First-principles data

r²SCAN on r²SCAN+rVV10 geometries gives HfS2 (P-3m1) with 4.17% of the Hf sites occupied by V (6.2×10²⁰ cm⁻³) (bulk layered crystal, periodic array of neutral dopants, at the undoped r2SCAN+rVV10 lattice, no spin-orbit coupling) (remark: not checked against measurements) a mean position of the second-lowest minority-spin-channel V-d state in the conduction band with respect to the valence-band top of 2.83 eV, an E_min − E_VBM of the second-lowest minority-spin V d level in the conduction band of 2.68 eV, a top of the second-lowest minority-spin V d level in the conduction band above the valence band edge of 3.06 eV, an electron occupancy of the next-to-lowest minority-spin V d level lying in the conduction band of 0.0 % and a V weight of the second-lowest minority-spin V d state in the conduction band of 37 %.